- Mo (110), bare, reaction [CHO2]* + Mo(CO)6 → [CHO2]Mo(CO)5* + CO at a full inhibitor layer of HCOOH (bound by HCOOH → CHO2* + ½ H2; 7.2 per nm²), less one molecule per cell,, cell footprint 1.54 nm², gas pressure set to 10 Pa: transition-state theory on optB88-vdW//r2SCAN+rVV10 (remark: not checked against measurements; with estimated vibrations) Arrhenius activation energy of the reaction from the adsorbed state (250 °C) 1.77 eV, log10 of the rate constant of the reaction from the adsorbed state in s⁻¹ (250 °C) -4.0, log10 of the reverse rate constant in s⁻¹ (250 °C) -1.7, Arrhenius activation energy of desorption of the gaseous product (250 °C) 1.59 eV, log10 of the rate constant of desorption of the gaseous product in s⁻¹ (250 °C) 2.3, log10 of the reaction probability per collision (250 °C) -14.1
- a-SiO2 slab with 4.1 surface OH per nm², reaction OH* + Hacac → acac* + H2O (Hacac = acetylacetone (enol)), cell footprint 1.45 nm², gas pressure set to 10 Pa: transition-state theory on r2SCAN+rVV10 (remark: this method missed its lab check on sticking probabilities; a higher saddle may lie on the way; one patch of a glass that a learned potential made; the slab has a lower form) Arrhenius activation energy of the reaction from the adsorbed state (250 °C) 1.34 eV, log10 of the prefactor of the reaction from the adsorbed state in s⁻¹ (250 °C) 11.8, log10 of the rate constant of the reaction from the adsorbed state in s⁻¹ (250 °C) -1.1, log10 of the reverse rate constant in s⁻¹ (250 °C) 9.7, log10 of the reaction probability per collision (250 °C) -9.0
- a-HfO2 slab with 6.7 surface OH per nm², reaction O-H* + Ru(EtCp)2 → O-Ru(EtCp)* + EtCpH (Ru(EtCp)2 = bis(ethylcyclopentadienyl)ruthenium) at a full inhibitor layer of acetylacetone (enol) (bound by Hacac + OH* → C5H7O2* + H2O; 3.3 per nm²), less one molecule per cell,, cell footprint 1.19 nm², gas pressure set to 10 Pa: transition-state theory on rev-vdW-DF2//r2SCAN+rVV10 (remark: not checked against measurements; a higher saddle may lie on the way; crowded by its periodic images; from a constrained structure, not a true saddle; one patch of a glass that a learned potential made; with estimated vibrations) Arrhenius activation energy of the reaction from the adsorbed state (250 °C) 3.13 eV, log10 of the rate constant of the reaction from the adsorbed state in s⁻¹ (250 °C) -17.7
- amorphous Si2N2O slab bearing NH2 (1.7 nm⁻²), OH (3.4 nm⁻²) and NH (3.4 nm⁻²), reaction O-H* + MoCl5 → O-MoCl4* + HCl at a full inhibitor layer of (dimethylamino)trimethylsilane (bound by SiMe3(NMe2) + H* → SiC3H9* + C2H7N; 2.5 per nm²), less one molecule per cell,, cell footprint 1.18 nm², gas pressure set to 10 Pa: transition-state theory on optB88-vdW//r2SCAN+rVV10 (remark: not checked against measurements; an unconfirmed saddle; its edge-sharing tetrahedra may be unusually reactive; one patch of a glass that a learned potential made; the slab has a lower form; with estimated vibrations) Arrhenius activation energy of the reaction from the adsorbed state (400 °C) 0.54 eV, log10 of the rate constant of the reaction from the adsorbed state in s⁻¹ (400 °C) 5.3, log10 of the reverse rate constant in s⁻¹ (400 °C) -1.7, log10 of the reaction probability per collision (400 °C) -5.6
- Cu (111), bare, reaction Ru(EtCp)2 → C14H17Ru* + H* (by C-H scission; Ru(EtCp)2 = bis(ethylcyclopentadienyl)ruthenium) at a full inhibitor layer of HCOOH (bound by HCOOH → CHO2* + ½ H2; 6.7 per nm²), less one molecule per cell,, cell footprint 1.48 nm², gas pressure set to 10 Pa: transition-state theory on r2SCAN+rVV10 (remark: not checked against measurements; an unconfirmed saddle; with estimated vibrations) Arrhenius activation energy of the reaction from the adsorbed state (250 °C) 1.53 eV, log10 of the prefactor of the reaction from the adsorbed state in s⁻¹ (250 °C) 13.9, log10 of the rate constant of the reaction from the adsorbed state in s⁻¹ (250 °C) -0.9, log10 of the reverse rate constant in s⁻¹ (250 °C) 9.6, log10 of the reaction probability per collision (250 °C) -10.9
- W (110), bare, reaction HfCp(OMe)3 → C8H13HfO3* + H* (by C-H scission; HfCp(OMe)3 = (cyclopentadienyl)trimethoxohafnium) at a full inhibitor layer of acetylacetone (enol) (bound by Hacac → C5H7O2* + ½ H2; 2.7 per nm²), less one molecule per cell,, cell footprint 1.48 nm², gas pressure set to 10 Pa: transition-state theory on optB88-vdW//r2SCAN+rVV10 (remark: not checked against measurements; from a constrained structure, not a true saddle; with estimated vibrations) Arrhenius activation energy of the reaction from the adsorbed state (250 °C) 1.16 eV, log10 of the rate constant of the reaction from the adsorbed state in s⁻¹ (250 °C) 2.0, log10 of the reaction probability per collision (250 °C) -3.0
- Ru (0001), bare, reaction TiCl4 → TiCl4* (between the inhibitors) at a full inhibitor layer of butanethiol (bound by BuSH → C4H9S* + ½ H2; 5.7 per nm²), less one molecule per cell,, cell footprint 1.57 nm², gas pressure set to 10 Pa: transition-state theory on r2SCAN+rVV10 (remark: not checked against measurements; each molecule is taken to wait as the bound ion; from a constrained structure, not a true saddle; the adsorbed precursor is ionized, so this holds only at about one per cell; the inhibitors move aside, over an unknown barrier; the top may be a constrained point on the way into the layer; with estimated vibrations) Arrhenius activation energy of the reaction from the adsorbed state (250 °C) 0.79 eV, log10 of the prefactor of the reaction from the adsorbed state in s⁻¹ (250 °C) 12.1, log10 of the rate constant of the reaction from the adsorbed state in s⁻¹ (250 °C) 4.5
- amorphous Al2O3 with 7.2 OH per nm², reaction [C6H5O]* + MoO2Cl2 → Cl* + [C6H5O]MoO2Cl at a full inhibitor layer of phenol (bound by phenol + OH* → C6H5O* + H2O; 3.6 per nm²), 1.11 nm² cell, gas at 10 Pa: transition-state theory on r2SCAN+rVV10 (remark: not checked against measurements; from a constrained structure, not a true saddle; one patch of a glass that a learned potential made; the products lie above the transition state; the slab has a lower form; with estimated vibrations) Arrhenius activation energy of the reaction from the adsorbed state (400 °C) 0.66 eV, log10 of the prefactor of the reaction from the adsorbed state in s⁻¹ (400 °C) 11.4, log10 of the rate constant of the reaction from the adsorbed state in s⁻¹ (400 °C) 6.5, log10 of the reaction probability per collision (400 °C) -6.6
- a-TiO2 slab with 4.1 surface OH per nm², reaction O-H* + TiCl4 → O-TiCl3* + HCl at a full inhibitor layer of butanethiol (bound by BuSH + OH* → C4H9S* + H2O; 2.7 per nm²), cell footprint 1.46 nm², gas pressure set to 10 Pa: transition-state theory on optB88-vdW//r2SCAN+rVV10 (remark: not checked against measurements; an unconfirmed saddle; one patch of a glass that a learned potential made; with estimated vibrations) Arrhenius activation energy of the reaction from the adsorbed state (250 °C) 0.81 eV, log10 of the rate constant of the reaction from the adsorbed state in s⁻¹ (250 °C) 5.3, log10 of the reverse rate constant in s⁻¹ (250 °C) 12.6, log10 of the reaction probability per collision (250 °C) 0.0
- a-Si3N4 with 4.3 NH2/nm² and 4.3 NH/nm², reaction [C5H7O2]* + Mo(MeCp)(CO)2(NO) → [C5H7O2]Mo(MeCp)(CO)(NO)* + CO (Mo(MeCp)(CO)2(NO) = dicarbonyl(methylcyclopentadienyl)(nitrosyl)molybdenum) at a full inhibitor layer of acetylacetone (enol) (bound by Hacac + NH2* → C5H7O2* + NH3; 3.4 per nm²), less one molecule per cell,, cell footprint 1.16 nm², gas pressure set to 10 Pa: transition-state theory on HSE06-D3(BJ)//r2SCAN+rVV10 (remark: not checked against measurements; an unconfirmed saddle; its edge-sharing tetrahedra may be unusually reactive; one patch of a glass that a learned potential made; the slab has a lower form; with estimated vibrations) Arrhenius activation energy of the reaction from the adsorbed state (250 °C) 1.91 eV, log10 of the rate constant of the reaction from the adsorbed state in s⁻¹ (250 °C) -5.3, log10 of the reverse rate constant in s⁻¹ (250 °C) 4.0, log10 of the reaction probability per collision (250 °C) -16.2
- a-Ta2O5 slab with 4.7 surface OH per nm², reaction O-H* + Hf(MeCp)2Me2 → O-Hf(MeCp)2Me* + CH4 (Hf(MeCp)2Me2 = dimethylbis(methylcyclopentadienyl)hafnium), cell footprint 1.27 nm², gas pressure set to 10 Pa: transition-state theory on HSE06-D3(BJ)//r2SCAN+rVV10 (remark: r2SCAN+rVV10 missed its lab check on sticking probabilities; one patch of a glass that a learned potential made; the saddle covers only part of the step; the slab has a lower form) Arrhenius activation energy of the reaction from the adsorbed state (250 °C) 0.35 eV, log10 of the rate constant of the reaction from the adsorbed state in s⁻¹ (250 °C) 8.7, log10 of the reverse rate constant in s⁻¹ (250 °C) -10.3, log10 of the reaction probability per collision (250 °C) 0.0
- TiN(111) + 1 ML O (next-layer N sites) + 1/3 ML H (on O), reaction O-H* + HfCl4 → O-HfCl3* + HCl, cell footprint 0.93 nm², gas pressure set to 10 Pa: transition-state theory on optB88-vdW//r2SCAN+rVV10 (remark: r2SCAN+rVV10 missed its lab check on sticking probabilities; a higher saddle may lie on the way; includes a surface proton's move; other bonds change too) Arrhenius activation energy of the reaction from the adsorbed state (250 °C) 0.20 eV, log10 of the rate constant of the reaction from the adsorbed state in s⁻¹ (250 °C) 10.6
- a-InGaZnO4 slab with 6.9 surface OH per nm², reaction O-H* + Ru(EtCp)2 → O-Ru(EtCp)* + EtCpH (Ru(EtCp)2 = bis(ethylcyclopentadienyl)ruthenium) at a full inhibitor layer of (dimethylamino)trimethylsilane (bound by SiMe3(NMe2) + H* → SiC3H9* + C2H7N; 3.4 per nm²), less one molecule per cell,, cell footprint 1.16 nm², gas pressure set to 10 Pa: transition-state theory on HSE06-D3(BJ)//r2SCAN+rVV10 (remark: not checked against measurements; one patch of a glass that a learned potential made; the slab has a lower form; with estimated vibrations) Arrhenius activation energy of the reaction from the adsorbed state (250 °C) 4.36 eV, log10 of the rate constant of the reaction from the adsorbed state in s⁻¹ (250 °C) -29.4, log10 of the reverse rate constant in s⁻¹ (250 °C) 6.4, log10 of the reaction probability per collision (250 °C) -41.0
- native cobalt oxide, modelled as wurtzite CoO(0001) with 5.7 bridging OH/nm², reaction O-H* + Hf(NEtMe)4 → O-Hf(NEtMe)3* + HNEtMe (Hf(NEtMe)4 = tetrakis(ethylmethylamido)hafnium), cell footprint 1.40 nm², gas pressure set to 10 Pa: transition-state theory on r2SCAN+rVV10 (remark: this method missed its lab check on sticking probabilities; includes a rearrangement of the surface) Arrhenius activation energy of the reaction from the adsorbed state (250 °C) 0.15 eV, log10 of the prefactor of the reaction from the adsorbed state in s⁻¹ (250 °C) 13.6, log10 of the rate constant of the reaction from the adsorbed state in s⁻¹ (250 °C) 12.1